First-principles data

When an F atom (bonded to 2 Hf of the surface) of reacted F2 (split into 2 × F (on Hf)) on hydroxylated (-111) surface of monoclinic HfO2 (2.3 terminal OH/nm², 2.3 bridging OH/nm², 2.3 H2O/nm²) (areal coverage of 0.76 per square nanometer) is calculated with PBEsol ΔSCF on r²SCAN+rVV10 geometries (remark: not checked against measurements; other products may be lower), the core-level F 1s binding-energy shift (relative to F bonded to F in gaseous F2) is -7.61 eV.